First-principles data

Formula & Case & Method & Remark & In 3d core-level shift (CLS) from the mean In binding energy in the pristine film [eV] \\
\hline
amorphous InGaZnO4 of low density (5.24 g/cm³) & In atom (neighbours O at 2.16, 2.18, 2.19 and 2.33 Å; H at 1.73 Å; nearest metal In at 3.16 Å; 1.73 Å from the defect) at interstitial H (charge -1; as H on metal; nearest metals In at 1.7 Å, Ga at 3.1 Å, Ga at 3.5 Å, Zn at 3.7 Å and Ga at 3.7 Å) & r²SCAN ΔSCF & not checked against measurements; a learned potential made the glass; usually not the lowest form at this charge; without the cell's charged background, about 0.2 eV higher per unit of positive charge & 0.42 \\